When an In atom (bonded to 5 O and 1 H; to 6 O without the defect; 1.92 Å from the defect) at interstitial H (charge -1; as H on metal; nearest metals Zn at 1.7 Å, In at 1.9 Å, In at 3.1 Å, Zn at 3.2 Å and In at 3.2 Å) in amorphous In-Ga-Zn oxide (In:Ga:Zn = 4:1:1) is calculated with LAK on r²SCAN geometries (remark: such values missed their lab check, which had only other elements; a learned potential made the glass; usually not the lowest form at this charge), the quadrupole coupling C_Q of ¹¹⁵In is -187 MHz.

When an In atom (bonded to 4 O at 2.04 to 2.08 Å) in amorphous indium gallium oxide with an atomic In:Ga ratio of 2:1 (defect-free, quenched sample 7) is calculated with r2SCAN meta-GGA (remark: such values missed their lab check, which had only other elements; a learned potential made the glass), the quadrupole coupling C_Q of ¹¹⁵In is -151 MHz and the field-gradient asymmetry η is 0.61.

When an In atom (bonded to 5 O at 2.03 to 2.26 Å) in amorphous In-Zn oxide (In:Zn = 5:1) (defect-free, quenched sample 6) is calculated with r2SCAN meta-GGA (remark: such values missed their lab check, which had only other elements; a learned potential made the glass), the quadrupole coupling C_Q of ¹¹⁵In is 150 MHz and the field-gradient asymmetry η is 0.44.

We ran r2SCAN meta-GGA on an In atom (bonded to 5 O at 2.07 to 2.26 Å) in amorphous In<sub>2</sub>O<sub>3</sub> (defect-free, quenched sample 5) (remark: such values missed their lab check, which had only other elements; a learned potential made the glass) and found that its quadrupole coupling C_Q of ¹¹⁵In is 274 MHz and its field-gradient asymmetry η is 0.76.

When an In atom (bonded to 5 O at 2.06 to 2.25 Å) in amorphous indium gallium oxide with an atomic In:Ga ratio of 3:1 (defect-free, quenched sample 6) is calculated with HSE06 on r²SCAN geometries (remark: such values missed their lab check, which had only other elements; a learned potential made the glass), the quadrupole coupling C_Q of ¹¹⁵In is 240 MHz.

When an In atom (bonded to 6 O; 3.32 Å from the defect) at an O vacancy holding one H (charge +1; as H on metal; the missing O was bonded to 2 In and 2 Zn; nearest metals Zn at 1.8 Å, In at 2.2 Å, In at 2.2 Å, Zn at 2.9 Å and Zn at 3.5 Å) in amorphous 5:1:3 indium-gallium-zinc oxide is calculated with LAK on r²SCAN geometries (remark: such values missed their lab check, which had only other elements; a learned potential made the glass), the quadrupole coupling C_Q of ¹¹⁵In is -247 MHz.

We ran r2SCAN meta-GGA on an In atom (bonded to 5 O; 3.97 Å from the defect) at two interstitial H from a split H2 (charge 0; as one H on metal and a hydroxyl; the metals nearest to either H are Zn at 1.8 Å, In at 2.0 Å, Zn at 2.5 Å, In at 2.6 Å and In at 2.6 Å) in amorphous indium zinc oxide with an atomic In:Zn ratio of 2:1 (remark: such values missed their lab check, which had only other elements; a learned potential made the glass) and found that its quadrupole coupling C_Q of ¹¹⁵In is -96 MHz and its field-gradient asymmetry η is 0.75.

When an In atom (bonded to 6 O; 3.94 Å from the defect) at interstitial H (charge -1; as a hydroxyl; nearest metals Ga at 2.4 Å, Ga at 2.4 Å, In at 3.0 Å, In at 3.0 Å and Zn at 3.3 Å) in amorphous 3:1:1 indium-gallium-zinc oxide is calculated with LAK on r²SCAN geometries (remark: such values missed their lab check, which had only other elements; a learned potential made the glass; metals trap two of the electrons, and in HSE06 such forms are almost never as stable as charge +1; includes a lasting rearrangement of the glass), the quadrupole coupling C_Q of ¹¹⁵In is 199 MHz.